| Compound | Space group | Method | Result |
|---|---|---|---|
| Y5Sc4Ga4 | I4/m, no. 87 | r2SCAN | resistivity times mean free path along worst axis 43.8 ×10⁻¹⁶ Ω m²; spin polarisation of current -4 % |
| Ta5Mo2 | C2/m, no. 12 | r2SCAN | resistivity times mean free path along worst axis 13.6 ×10⁻¹⁶ Ω m² |
| Ba2GeSbAs | P21/m, no. 11 | r2SCAN+rVV10 | resistivity times mean free path along worst axis 372 ×10⁻¹⁶ Ω m² |
| Ba2AgZn4Ga3 | P-4m2, no. 115 | r2SCAN | resistivity times mean free path along worst axis 33.5 ×10⁻¹⁶ Ω m² |